Compound & Symmetry & System & Theory & Remark & Net magnetic moment [μB per atom] \\
\hline
Bi2InSbTe6 & - & (010) film, about 10 Å thick (on the ordered crystal's own axes), with V for the outermost Sb & HISS & - & 0.18 \\
Mn₃Ir & Pm3̄m, #221 & - & r²SCAN & doubtful & 3.12 \\